Calculated properties

Task: estimate the PBEsol on HSE06 geometries result for the Pt interstitial (Pt_i) in c-Si (charge +1, spin 1/2, about C2h symmetry, nucleus: Pt with 6 Si at 2.38 to 2.43 Å, part of the defect, 2.38 Å from the atom with the most spin) (remark: transition-metal guests' couplings missed their lab check; probably depends on the cell's size; much of the isotropic part may be the PAW potential's error; the orbital term is left out, and may be large).
Answer: isotropic hfcc for ¹⁹⁵Pt -114 MHz